Formula & Symmetry & Method & Remark & Result \\
\hline
orthorhombic Mg$_{5}$Rh$_{6}$Si & Cmmm & SevenNet-0 (machine-learned potential) & - & bulk modulus 158 GPa \\
tetragonal Hg$_{5}$SeTe$_{4}$ & I$\bar{4}$ & DFT-PBEsol & without LO-TO splitting & highest Γ-point phonon frequency 158 cm⁻¹ \\